First-principles data

1. a shorted capacitor of polar (Pca21) Hf0.5Zr0.5O2 (111) between Ru(0001) electrodes, 6 cation planes thick, ordered alloy, at -1% biaxial strain, hcp Ru strained to fit the film, abrupt single-domain model, polarization counted from cubic fluorite: HSE06 band edges on the r2SCAN+rVV10 line-up (remark: this method missed its lab check) n-type Schottky barrier with polarisation pointing away from the interface 2.23 eV, electron barrier height for polarization directed toward the interface 2.46 eV, depth of the valence-band maximum below the electrode Fermi level (P away from the interface) 3.54 eV, φ$_{Bp}$ at the interface where P points from the film into the electrode 3.31 eV
2. a shorted capacitor of polar (Pca21) Hf0.5Zr0.5O2 (001) between Ti-ended TiN(111) electrodes, 8 cation planes thick, ordered alloy, rock-salt TiN strained to fit the film, abrupt single-domain model, polarization counted from cubic fluorite, with 1/2 O added for each outermost cation at its top interface, polarized toward the top interface: PBEsol with a finer k-mesh on r2SCAN+rVV10 geometries (remark: the same calculation in HSE06 missed its lab check) n-type Schottky barrier with polarisation pointing away from the interface 0.72 eV, electron barrier height for polarization directed toward the interface 0.38 eV, depth of the valence-band maximum below the electrode Fermi level (P away from the interface) 3.32 eV, φ$_{Bp}$ at the interface where P points from the film into the electrode 3.66 eV
3. slab of Pca2_1 Hf$_{0.5}$Zr$_{0.5}$O$_2$(111) in contact on both sides with the (111) surface of short-circuited palladium electrodes, monodomain ordered-alloy ferroelectric 6 cation layers thick, fcc Pd constrained to its in-plane lattice, abrupt interfaces, polarization with respect to Fm-3m fluorite: LDA on r2SCAN+rVV10 geometries (remark: the same calculation in HSE06 missed its lab check) n-type Schottky barrier with polarisation pointing away from the interface 2.03 eV, electron barrier height for polarization directed toward the interface 1.87 eV, depth of the valence-band maximum below the electrode Fermi level (P away from the interface) 1.94 eV, φ$_{Bp}$ at the interface where P points from the film into the electrode 2.10 eV
4. MFM capacitor at V = 0 (film: Pca21 Hf$_{0.5}$Zr$_{0.5}$O$_2$ (001), both electrodes: Mo (110)), 8 cation planes thick, ordered alloy, bcc Mo strained to fit the film, abrupt single-domain model, polarization counted from cubic fluorite, with Nb in place of all the outermost cations and 1/2 O added for each outermost cation at its top interface, polarized away from the top interface: r2SCAN+rVV10 (remark: the same calculation in HSE06 missed its lab check) n-type Schottky barrier with polarisation pointing away from the interface 2.07 eV, electron barrier height for polarization directed toward the interface 1.45 eV, depth of the valence-band maximum below the electrode Fermi level (P away from the interface) 2.54 eV, φ$_{Bp}$ at the interface where P points from the film into the electrode 3.16 eV
5. a shorted capacitor of wurtzite AlN (0001) between W-ended WN(0001) electrodes, 8 cation planes thick, NiAs-type WN strained to fit the film, abrupt single-domain model: r2SCAN+rVV10 (remark: the same calculation in HSE06 missed its lab check) n-type Schottky barrier with polarisation pointing away from the interface 2.33 eV, electron barrier height for polarization directed toward the interface 3.07 eV, depth of the valence-band maximum below the electrode Fermi level (P away from the interface) 2.61 eV, φ$_{Bp}$ at the interface where P points from the film into the electrode 1.88 eV
6. a shorted capacitor of polar (Pca21) Hf0.5Zr0.5O2 (001) between W(110) electrodes, 8 cation planes thick, ordered alloy, bcc W strained to fit the film, abrupt single-domain model, polarization counted from cubic fluorite, with 1 O added for each outermost cation at its top interface, polarized toward the top interface: r2SCAN+rVV10 (remark: the same calculation in HSE06 missed its lab check) n-type Schottky barrier with polarisation pointing away from the interface 1.49 eV, electron barrier height for polarization directed toward the interface 1.42 eV, depth of the valence-band maximum below the electrode Fermi level (P away from the interface) 3.11 eV, φ$_{Bp}$ at the interface where P points from the film into the electrode 3.18 eV
7. a shorted capacitor of polar (Pca21) Hf0.5Zr0.5O2 (111) between Rh(111) electrodes, 6 cation planes thick, ordered alloy, fcc Rh strained to fit the film, abrupt single-domain model, polarization counted from cubic fluorite: LDA on r2SCAN+rVV10 geometries (remark: the same calculation in HSE06 missed its lab check) n-type Schottky barrier with polarisation pointing away from the interface 1.74 eV, electron barrier height for polarization directed toward the interface 1.82 eV, depth of the valence-band maximum below the electrode Fermi level (P away from the interface) 2.23 eV, φ$_{Bp}$ at the interface where P points from the film into the electrode 2.15 eV
8. zero-bias (short-circuit) capacitor with W(110) contacts on both sides of a P21/c ZrO$_2$(001) layer, 8 cation planes thick, clamped to the polar phase's lattice, twofold axis a along the polar phase's long axis, bcc W strained to fit the film, abrupt single-domain model: r2SCAN+rVV10 (remark: the same calculation in HSE06 missed its lab check) mean electron SBH of the two contacts 0.89 eV, mean VBO of the two electrode interfaces (E$_F$ − E$_V$) 3.29 eV
9. short-circuited metal-ferroelectric-metal capacitor of P4mm BaTiO$_3$(001) with RuO$_2$-terminated SrRuO$_3$(001) as the metal, 17 cation planes thick, ending in BaO, cubic perovskite SrRuO3 strained to fit the film, abrupt single-domain model, with La in place of all the outermost cations at its top interface, polarized away from the top interface: HSE06 band edges on the r2SCAN+rVV10 line-up (remark: this method missed its lab check; sensitive to spin; a band edge is near the Fermi level in r2SCAN+rVV10, so carriers may spill into the film) n-type Schottky barrier with polarisation pointing away from the interface 0.77 eV, electron barrier height for polarization directed toward the interface 0.54 eV, depth of the valence-band maximum below the electrode Fermi level (P away from the interface) 2.56 eV, φ$_{Bp}$ at the interface where P points from the film into the electrode 2.79 eV
10. a shorted capacitor of tetragonal (P4mm) PbTiO3 (001) between Pt(001) electrodes, 17 cation planes thick, ending in TiO2, fcc Pt strained to fit the film, abrupt single-domain model, with Nb in place of all the outermost cations at its top interface, polarized toward the top interface: PBEsol with a finer k-mesh on r2SCAN+rVV10 geometries (remark: the same calculation in HSE06 missed its lab check) n-type Schottky barrier with polarisation pointing away from the interface 0.75 eV, electron barrier height for polarization directed toward the interface 0.56 eV, depth of the valence-band maximum below the electrode Fermi level (P away from the interface) 0.95 eV, φ$_{Bp}$ at the interface where P points from the film into the electrode 1.14 eV
11. short-circuited TaC(111)/GaN(0001)/TaC(111) capacitor with a wurtzite film and C-terminated electrodes, 8 cation layers thick, rock-salt TaC strained to match the film, single domain: RPBE on r2SCAN+rVV10 geometries (remark: the same calculation in HSE06 missed its lab check; an interface reacted; in GaN, electron barriers came out too high and hole barriers too low) n-type Schottky barrier with polarisation pointing away from the interface 0.52 eV, electron barrier height for polarization directed toward the interface 1.34 eV, depth of the valence-band maximum below the electrode Fermi level (P away from the interface) 1.49 eV, φ$_{Bp}$ at the interface where P points from the film into the electrode 0.67 eV
12. MFM capacitor at V = 0 (film: Pca21 ZrO$_2$ (001), both electrodes: Rh (111)), monodomain ferroelectric 8 cation layers thick, fcc Rh strained to be commensurate with it, sharp interfaces, zero of polarization at cubic fluorite: PBEsol on r2SCAN+rVV10 geometries (remark: the same calculation in HSE06 missed its lab check) n-type Schottky barrier with polarisation pointing away from the interface 1.76 eV, electron barrier height for polarization directed toward the interface 2.10 eV, depth of the valence-band maximum below the electrode Fermi level (P away from the interface) 2.09 eV, φ$_{Bp}$ at the interface where P points from the film into the electrode 1.74 eV
13. short-circuited metal-insulator-metal stack (metal: Rh(110), insulator: wurtzite Al$_{0.67}$Sc$_{0.33}$N(0001)), 8 cation layers, ordered zigzag chains of the minority cation, mismatch taken up by straining the fcc Rh, abrupt interfaces, no domain walls: PBEsol on r2SCAN+rVV10 geometries (remark: the same calculation in HSE06 missed its lab check; the electrode is strained by up to 5.0%) n-type Schottky barrier with polarisation pointing away from the interface 1.59 eV, electron barrier height for polarization directed toward the interface 0.77 eV, depth of the valence-band maximum below the electrode Fermi level (P away from the interface) 0.96 eV, φ$_{Bp}$ at the interface where P points from the film into the electrode 1.79 eV
14. zero-bias junction of FE HfO$_2$(001) (Pca2_1) with B-terminated TiB$_2$(0001) on both sides, t$_{FE}$ = 8 cation layers, TiB$_2$ (AlB$_2$ type) strained to the FE, abrupt interfaces, single domain, P referenced to Fm-3m fluorite: LDA on r2SCAN+rVV10 geometries (remark: the same calculation in HSE06 missed its lab check) n-type Schottky barrier with polarisation pointing away from the interface 2.10 eV, electron barrier height for polarization directed toward the interface 2.55 eV, depth of the valence-band maximum below the electrode Fermi level (P away from the interface) 2.30 eV, φ$_{Bp}$ at the interface where P points from the film into the electrode 1.85 eV
15. short-circuited metal-insulator-metal stack (metal: Cu(111), insulator: wurtzite Al$_{0.75}$Sc$_{0.25}$N(0001)), 8 cation layers, ordered zigzag chains of the minority cation, mismatch taken up by straining the fcc Cu, abrupt interfaces, no domain walls: PBEsol with a finer k-mesh on r2SCAN+rVV10 geometries (remark: the same calculation in HSE06 missed its lab check) n-type Schottky barrier with polarisation pointing away from the interface 1.77 eV, electron barrier height for polarization directed toward the interface 1.82 eV, depth of the valence-band maximum below the electrode Fermi level (P away from the interface) 1.80 eV, φ$_{Bp}$ at the interface where P points from the film into the electrode 1.74 eV
16. (001)-oriented polar orthorhombic Hf$_{0.5}$Zr$_{0.5}$O$_2$ film (space group Pca2_1) between two short-circuited CoAl(110) electrodes, thickness = 8 cation planes, ordered alloy configuration, misfit strain applied to the CsCl-type CoAl electrodes, abrupt interfaces and a single domain assumed, polarization w.r.t. nonpolar cubic fluorite: PBEsol on r2SCAN+rVV10 geometries (remark: the same calculation in HSE06 missed its lab check; the electrode is strained by up to 6.9%; sensitive to spin) n-type Schottky barrier with polarisation pointing away from the interface 1.20 eV, electron barrier height for polarization directed toward the interface 1.94 eV, depth of the valence-band maximum below the electrode Fermi level (P away from the interface) 2.86 eV, φ$_{Bp}$ at the interface where P points from the film into the electrode 2.12 eV
17. a shorted capacitor of polar (Pca21) HfO2 (001) between Si-ended NiSi2(001) electrodes, 8 cation planes thick, fluorite-type NiSi2 strained to fit the film, abrupt single-domain model, polarization counted from cubic fluorite: PBEsol with a finer k-mesh on r2SCAN+rVV10 geometries (remark: the same calculation in HSE06 missed its lab check; the electrode is strained by up to 6.7%; an electrode reconstructed) n-type Schottky barrier with polarisation pointing away from the interface 1.52 eV, electron barrier height for polarization directed toward the interface 1.30 eV, depth of the valence-band maximum below the electrode Fermi level (P away from the interface) 2.83 eV, φ$_{Bp}$ at the interface where P points from the film into the electrode 3.06 eV
18. short-circuited TiN(111)/Al$_{0.67}$Sc$_{0.33}$N(0001)/TiN(111) capacitor with a wurtzite film and Ti-terminated electrodes, 8 cation planes thick, ordered alloy with zigzag chains of the rarer cation, at +1% biaxial strain, rock-salt TiN strained to fit the film, abrupt single-domain model: RPBE on r2SCAN+rVV10 geometries (remark: the same calculation in HSE06 missed its lab check) n-type Schottky barrier with polarisation pointing away from the interface 0.53 eV, electron barrier height for polarization directed toward the interface 1.50 eV, depth of the valence-band maximum below the electrode Fermi level (P away from the interface) 2.43 eV, φ$_{Bp}$ at the interface where P points from the film into the electrode 1.46 eV
19. MFM capacitor at V = 0 (film: Pca21 HfO$_2$ (001), both electrodes: Rh (111)), monodomain ferroelectric 8 cation layers thick, fcc Rh strained to be commensurate with it, sharp interfaces, zero of polarization at cubic fluorite: HSE06 band edges on the r2SCAN+rVV10 line-up (remark: this method missed its lab check; the electrode is strained by up to 5.8%) n-type Schottky barrier with polarisation pointing away from the interface 2.98 eV, electron barrier height for polarization directed toward the interface 3.38 eV, depth of the valence-band maximum below the electrode Fermi level (P away from the interface) 3.20 eV, φ$_{Bp}$ at the interface where P points from the film into the electrode 2.80 eV
20. a shorted capacitor of wurtzite Al0.75Sc0.25N (0001) between C-ended TaC(111) electrodes, 8 cation planes thick, ordered alloy with zigzag chains of the rarer cation, rock-salt TaC strained to fit the film, abrupt single-domain model: RPBE on r2SCAN+rVV10 geometries (remark: the same calculation in HSE06 missed its lab check) n-type Schottky barrier with polarisation pointing away from the interface 1.90 eV, electron barrier height for polarization directed toward the interface 2.60 eV, depth of the valence-band maximum below the electrode Fermi level (P away from the interface) 1.94 eV, φ$_{Bp}$ at the interface where P points from the film into the electrode 1.23 eV
21. short-circuited metal-ferroelectric-metal capacitor of P4mm PbTiO$_3$(001) with RuO$_2$-terminated SrRuO$_3$(001) as the metal, 17 cation planes thick, ending in PbO, cubic perovskite SrRuO3 strained to fit the film, abrupt single-domain model, with Sr in place of all the outermost cations at its top interface, polarized toward the top interface: spin-polarized r2SCAN+rVV10 on geometries relaxed without spin (remark: the same calculation in HSE06 missed its lab check; carriers spilled into the film in r2SCAN+rVV10, so barriers and fields reflect a pinned band edge, not the interface) n-type Schottky barrier with polarisation pointing away from the interface 1.12 eV, electron barrier height for polarization directed toward the interface -0.29 eV, depth of the valence-band maximum below the electrode Fermi level (P away from the interface) 0.83 eV, φ$_{Bp}$ at the interface where P points from the film into the electrode 2.23 eV
22. short-circuited Pd/BaTiO$_3$/Pd heterostructure (tetragonal P4mm film, all layers (001)-oriented), 16 cation planes thick, ending in TiO2 below and BaO above, fcc Pd strained to fit the film, abrupt single-domain model, polarized toward the top interface: PBEsol on r2SCAN+rVV10 geometries (remark: the same calculation in HSE06 missed its lab check) n-type Schottky barrier with polarisation pointing away from the interface 0.42 eV, electron barrier height for polarization directed toward the interface 0.60 eV, depth of the valence-band maximum below the electrode Fermi level (P away from the interface) 1.40 eV, φ$_{Bp}$ at the interface where P points from the film into the electrode 1.23 eV
23. MFM capacitor at V = 0 (film: Pca21 Hf$_{0.5}$Zr$_{0.5}$O$_2$ (001), both electrodes: Ir (110)), monodomain ordered-alloy ferroelectric 8 cation layers thick, fcc Ir constrained to its in-plane lattice, abrupt interfaces, polarization with respect to Fm-3m fluorite: HSE06 band edges on the r2SCAN+rVV10 line-up (remark: this method missed its lab check) n-type Schottky barrier with polarisation pointing away from the interface 2.70 eV, electron barrier height for polarization directed toward the interface 2.79 eV, depth of the valence-band maximum below the electrode Fermi level (P away from the interface) 3.07 eV, φ$_{Bp}$ at the interface where P points from the film into the electrode 2.98 eV
24. a shorted capacitor of polar (Pca21) HfO2 (111) between N-ended VN(111) electrodes, 6 cation planes thick, rock-salt VN strained to fit the film, abrupt single-domain model, polarization counted from cubic fluorite: HSE06 band edges on the r2SCAN+rVV10 line-up (remark: this method missed its lab check; the electrode is strained by up to 7.3%; an electrode reconstructed; sensitive to the k-mesh; sensitive to spin) n-type Schottky barrier with polarisation pointing away from the interface 2.05 eV, electron barrier height for polarization directed toward the interface 2.25 eV, depth of the valence-band maximum below the electrode Fermi level (P away from the interface) 4.08 eV, φ$_{Bp}$ at the interface where P points from the film into the electrode 3.88 eV
25. short-circuited metal-ferroelectric-metal capacitor of P4mm PbZr$_{0.5}$Ti$_{0.5}$O$_3$(001) with MoO$_2$-terminated SrMoO$_3$(001) as the metal, 17 cation planes thick, ending in PbO, ordered alloy, cubic perovskite SrMoO3 strained to fit the film, abrupt single-domain model: HSE06 band edges on the r2SCAN+rVV10 line-up (remark: this method missed its lab check; sensitive to spin; carriers spilled into the film in r2SCAN+rVV10, so barriers and fields reflect a pinned band edge, not the interface) n-type Schottky barrier with polarisation pointing away from the interface 1.08 eV, electron barrier height for polarization directed toward the interface -0.15 eV, depth of the valence-band maximum below the electrode Fermi level (P away from the interface) 2.46 eV, φ$_{Bp}$ at the interface where P points from the film into the electrode 3.70 eV
26. a shorted capacitor of tetragonal (P4mm) PbZr0.5Ti0.5O3 (001) between Ag(001) electrodes, 17 cation planes thick, ending in PbO, ordered alloy, fcc Ag strained to fit the film, single domain: r2SCAN+rVV10 (remark: the same calculation in HSE06 missed its lab check; an interface reacted) n-type Schottky barrier with polarisation pointing away from the interface 1.47 eV, electron barrier height for polarization directed toward the interface 1.16 eV, depth of the valence-band maximum below the electrode Fermi level (P away from the interface) 1.33 eV, φ$_{Bp}$ at the interface where P points from the film into the electrode 1.64 eV
27. short-circuited ZrB$_2$/wz-Al$_{0.75}$Sc$_{0.25}$N/ZrB$_2$ heterostructure (B-terminated electrodes, all layers (0001)-oriented), monodomain layer 8 cation planes thick, lower-fraction cation ordered into zigzag chains, abrupt junctions, ZrB$_2$ (AlB$_2$ prototype) strained to be commensurate with the layer: r2SCAN+rVV10 (remark: the same calculation in HSE06 missed its lab check) n-type Schottky barrier with polarisation pointing away from the interface 1.71 eV, electron barrier height for polarization directed toward the interface 2.89 eV, depth of the valence-band maximum below the electrode Fermi level (P away from the interface) 2.59 eV, φ$_{Bp}$ at the interface where P points from the film into the electrode 1.40 eV
28. t-PbTiO$_3$(001) (space group P4mm) between Ru-terminated RuAl(001) electrodes in short circuit, t$_{FE}$ = 17 cation layers, TiO$_2$-terminated, RuAl (CsCl type) strained to the FE lattice, sharp interfaces, single domain: HSE06 band edges on the r2SCAN+rVV10 line-up (remark: this method missed its lab check; the electrode is strained by up to 8.0%; carriers spilled into the film in r2SCAN+rVV10, so barriers and fields reflect a pinned band edge, not the interface) n-type Schottky barrier with polarisation pointing away from the interface 1.13 eV, electron barrier height for polarization directed toward the interface 0.17 eV, depth of the valence-band maximum below the electrode Fermi level (P away from the interface) 1.78 eV, φ$_{Bp}$ at the interface where P points from the film into the electrode 2.73 eV
29. a shorted capacitor of wurtzite Ga0.67Sc0.33N (0001) between N-ended MoN(0001) electrodes, 8 cation planes thick, ordered alloy with zigzag chains of the rarer cation, NiAs-type MoN strained to fit the film, abrupt single-domain model: LDA on r2SCAN+rVV10 geometries (remark: the same calculation in HSE06 missed its lab check; an electrode reconstructed) n-type Schottky barrier with polarisation pointing away from the interface 2.55 eV, electron barrier height for polarization directed toward the interface 2.33 eV, depth of the valence-band maximum below the electrode Fermi level (P away from the interface) 0.52 eV, φ$_{Bp}$ at the interface where P points from the film into the electrode 0.74 eV
30. a shorted capacitor of wurtzite Al0.75Sc0.25N (0001) between N-ended ZrN(111) electrodes, 8 cation planes thick, ordered alloy with zigzag chains of the rarer cation, rock-salt ZrN strained to fit the film, single domain: TASK on r2SCAN+rVV10 geometries (remark: the same calculation in HSE06 missed its lab check; an electrode reconstructed; an interface reacted) n-type Schottky barrier with polarisation pointing away from the interface 3.30 eV, electron barrier height for polarization directed toward the interface 2.69 eV, depth of the valence-band maximum below the electrode Fermi level (P away from the interface) 1.28 eV, φ$_{Bp}$ at the interface where P points from the film into the electrode 1.88 eV
31. short-circuited Pt/BaTiO$_3$/Pt heterostructure (tetragonal P4mm film, all layers (001)-oriented), 17 cation planes thick, ending in BaO, fcc Pt strained to fit the film, abrupt single-domain model: TASK on r2SCAN+rVV10 geometries (remark: the same calculation in HSE06 missed its lab check) n-type Schottky barrier with polarisation pointing away from the interface 0.76 eV, electron barrier height for polarization directed toward the interface 1.27 eV, depth of the valence-band maximum below the electrode Fermi level (P away from the interface) 1.87 eV, φ$_{Bp}$ at the interface where P points from the film into the electrode 1.36 eV
32. short-circuited metal-insulator-metal stack (metal: Al(111), insulator: wurtzite Al$_{0.67}$Sc$_{0.33}$N(0001)), 8 cation planes thick, ordered alloy with zigzag chains of the rarer cation, fcc Al strained to fit the film, abrupt single-domain model, with 1/3 N removed and 1/3 O added for each outermost cation at its top interface, polarized away from the top interface: TASK on r2SCAN+rVV10 geometries (remark: the same calculation in HSE06 missed its lab check) n-type Schottky barrier with polarisation pointing away from the interface 1.17 eV, electron barrier height for polarization directed toward the interface 1.49 eV, depth of the valence-band maximum below the electrode Fermi level (P away from the interface) 2.80 eV, φ$_{Bp}$ at the interface where P points from the film into the electrode 2.48 eV